Simulation summary

When LiInO2 (R3m, rhombohedral) is calculated with TM, the electron effective mass is 0.32 mₑ.
When Li2Ga2STe3 (C2) is calculated with r²SCAN (remark: doubtful), the electron effective mass is 0.51 mₑ.
When ordered Sn0.5Ge0.1Si0.4 (Imm2, orthorhombic) is calculated with LAK, the electron effective mass is 0.16 mₑ.
We ran N12 on BeOsGe (I4mm) and found that its electron effective mass is 0.51 mₑ.
We ran PBEsol on MgYNO (Pmc21) and found that its electron effective mass is 0.30 mₑ.
When HfZrPtS6 (P3m1, trigonal) is calculated with HSE06+D3(BJ), the electron effective mass is 0.59 mₑ.
When ordered Mg0.75Hg0.25S (P-43m, cubic) is calculated with GLLB-SC, the electron effective mass is 0.25 mₑ.
When Ba3PCl3 (Pm-3m, cubic) is calculated with TASK, the electron effective mass is 0.49 mₑ.
We ran PBEsol on RbBiIn2I6 (R3, rhombohedral) and found that its electron effective mass is 1.00 mₑ.
When Cs2PtCl2Br2 (Pmm2, orthorhombic) is calculated with LDA (remark: doubtful), the electron effective mass is 0.98 mₑ.
When ordered AlP0.75As0.25 (Amm2, orthorhombic) is calculated with r²SCAN, the electron effective mass is 0.31 mₑ.
We ran PBEsol on Pt2Si2S3O3 (Cm, monoclinic) and found that its electron effective mass is 0.74 mₑ.